{"compound": "amorphous In-Ga-Zn oxide (In:Ga:Zn = 3:2:1)", "system": "11 O atoms (those within 4 Å of the defect) at an O vacancy (charge +2; the missing O was bonded to 2 In, 1 Ga and 1 Zn; nearest metals In at 2.5 Å, Zn at 2.5 Å, In at 2.6 Å, Ga at 3.1 Å and Ga at 3.1 Å)", "method": "r2SCAN meta-GGA", "remark": "not checked against measurements; a learned potential made the glass; without the cell's charged background, about 0.2 eV higher per unit of positive charge", "mean initial-state O 1s core-level shift (CLS) in binding energy vs. the same atoms without the defect [eV]": -0.07}
{"compound": "wurtzite GaN", "space_group": "P63mc", "system": "interstitial Ru, charge +1, spin 1/2, about Cs symmetry, nucleus: Ga with 4 N at 1.94 to 1.95 Å, 4.12 Å from the atom with the most spin, mean of 2 alike", "method": "DD-PBE0 on HSE06 geometries", "remark": "this charge is never the stable one; the isotropic part lacks core polarization", "⁶⁹Ga isotropic hyperfine coupling [MHz]": 28.6, "anisotropic part (A∥ − a_iso)/2 of the ⁶⁹Ga hyperfine interaction [MHz]": 0.94}
{"compound": "bare TiN(100) surface", "system": "S atom (in SH; bonded to H, and to 2 Ti of the surface) of the adsorbed product of the step H2S → SH* + H* (H2S dissociates at a bond to H), coverage 0.86 per nm²", "method": "r2SCAN ΔSCF on r2SCAN+rVV10 geometries", "remark": "its lab check passed, but had no case like this; the product may have lower forms", "BE(S 2p3/2) relative to the Fermi edge with single-line experimental calibration [eV]": 161.82}
{"compound": "a-In–Ga–Zn–O with cation ratio In:Ga:Zn = 1:1:2", "system": "O atom (bonded to 2 Ga and 1 Zn; 3.54 Å from the defect) at an O vacancy (charge +2; the missing O was bonded to 1 Ga and 3 Zn; nearest metals Zn at 2.1 Å, Zn at 2.3 Å, Ga at 2.9 Å, Zn at 2.9 Å and Zn at 3.4 Å)", "method": "LAK on r2SCAN geometries", "remark": "such values missed their lab check; a learned potential made the glass", "electric quadrupole coupling constant C_Q of the O-17 nucleus [MHz]": 4.38}